Calculated properties

We ran r2SCAN+U on LiCo4GaO8 in No. 198 and found that its crystallographic density Dx is 5.66 g/cm³ and its signed distance to the hull of all other phases (positive above) is 62 meV/atom.

We ran TASK on MoN2 in No. 187 and found that its computed TASK band gap indirectness (E_dir − Eg) is 0.26 eV.

When BaSr3Ti4O12 in I4mm is calculated with Boltzmann equation in the hybrid HSE06, the max/min LTC anisotropy at room temperature (DFT-HSE06 + BTE) is 1.63, the κL along the lowest-κ direction at room temperature (HSE06, BTE) is 2.96 W/m·K, the average phonon linewidth-to-frequency ratio at room temperature from the Boltzmann transport equation with HSE06 is 6.19 %, the mean phonon thermal conductivity at room temperature from Boltzmann transport with the HSE06 hybrid functional is 4.19 W/m·K and the average lattice thermal conductivity at room temperature for a grain size of 20 nm (HSE06) is 3.6 W/m·K.

When Y2Sc2Zr2BeB11 in Pm (no spin) is calculated with DFT (r2SCAN), the volume per atom is 11.1 Å3/atom.

When GeSb2Te4 in No. 62 is calculated with a learned potential, on a structure that the potential relaxed and DFT didn't, the mean atomic volume of the structure optimised with a machine-learned potential and not with DFT is 30.85 Å3/atom, the energy of formation ΔEf from a machine-learned interatomic potential at the geometry optimized with that potential rather than DFT is -0.072 eV atom⁻¹ and the ML-potential decomposition energy (negative if stable, structure relaxed by the potential and not by DFT) is 41 meV/atom. In the lab, GeSb2Te4 (phase not stated) shows a formation enthalpy of -92 kJ/mol.

We ran Boltzmann equation in r2SCAN+rVV10 on Al2VS4 in No. 164 (temperature: 300) and found that its mean relative phonon linewidth at room temperature (BTE, r2SCAN) is 0.70 % and its ratio of coherence conductivity κc to total lattice thermal conductivity κL at room temperature (BTE with the r2SCAN functional) is 0.00 %.

When NaCaIn2S4 in No. 74 is calculated with DFT (r2SCAN), the rms group velocity of electrons at the Fermi energy is 2.56 10⁵ m/s, the plasma frequency along the a axis is 1.06 eV, the b-axis plasma energy ħω_p is 1.44 eV and the ħω_p,c is 0.93 eV.

We ran DFT (r2SCAN) on Ca2Pb3O8 in C2/m and found that its ΔEf is -1.61 eV atom⁻¹.

When ZnBeIn4S8 in No. 216 is calculated with MPB, on r2SCAN with the gap of HSE06, the shortest anomalous-dispersion wavelength λ_min of a waveguide is 673 nm.

We ran DFT (r2SCAN) on LaPt2B2C in No. 139 and found that its volume per atom is 13.5 Å3/atom.

When TiV2O4 in No. 62 is calculated with r2SCAN+U, the volume per atom is 11.5 Å3/atom.

When the MgSc2S3(103) surface in No. 71 is calculated with r2SCAN+rVV10, the surface energy per unit area is 0.74 J/m^2.

When PbZrO3 in Imma (element: Zr) is calculated with harmonic phonons in HSE06 (as a correction to r2SCAN's), the lowest HSE06 optical phonon frequency at Γ (negative if imaginary) is -73 cm-1, the HSE06 highest zone-center phonon frequency without the non-analytical correction is 788 cm-1, the wavenumber of the softest cell-doubling phonon with the HSE06 hybrid functional (negative when imaginary) is -61 cm-1, the HSE06 most negative phonon frequency (0 if no imaginary modes) is -73 cm-1 and the phonon ω_max (HSE06) is 788 cm-1.

We ran r2SCAN+U on Tm3Ni2TaO9 in No. 14 and found that its bulk elastic modulus is 185 GPa.

We ran hybrid DFT (HSE06) on Li2BeSiS4 in P-42c and found that its net magnetic moment μ is 0.00 Bohr magnetons per atom.

We ran DFT (r2SCAN) on SrZn2Al2Ge2 in No. 164 and found that its crystallographic density Dx is 4.58 g/cm³, its cohesive energy of the solid is 3.13 eV atom⁻¹ and its DOS(EF) is 0.108 per eV per atom.

We ran DFT (r2SCAN) on La3Co2Ga3O12 in No. 230 and found that its crystallographic density Dx is 6.32 g/cm³, its signed distance to the hull of all other phases (positive above) is 58 meV/atom and its cohesive energy of the solid is 5.69 eV atom⁻¹.

We ran r2SCAN+rVV10 on TlBi3 in No. 166 and found that its net magnetic moment μ is 0.00 Bohr magnetons per atom.

We ran G₀W₀@r2SCAN on SiO(SO3) in No. 33 (gap: G0W0) and found that its computed G0W0 direct quasiparticle gap is 8.92 eV.

When Sn5As6 in No. 166 is calculated with DFT (r2SCAN), the rms group velocity of electrons at the Fermi energy is 7.73 10⁵ m/s, the plasma frequency along the a axis is 5.25 eV, the b-axis plasma energy ħω_p is 5.25 eV and the ħω_p,c is 4.00 eV.

When GdBiTi2O7 in No. 4 is calculated with r2SCAN+U (remark: the magnetic order is undecided), the net magnetic moment μ is 0.32 Bohr magnetons per atom.

We ran r2SCAN+rVV10 on Zr3Ag in No. 221 and found that its signed distance to the hull of all other phases (positive above) is 136 meV/atom and its DOS(EF) is 1.53 per eV per atom.

We ran DFT (r2SCAN) on WFe2B2 in No. 65 and found that its crystallographic density Dx is 10.97 g/cm³, its signed distance to the hull of all other phases (positive above) is 167 meV/atom, its cohesive energy of the solid is 6.09 eV atom⁻¹ and its DOS(EF) is 0.41 per eV per atom.

We ran DFT (r2SCAN) on Ca2ScNbO6 in R3 and found that its bulk elastic modulus is 153 GPa.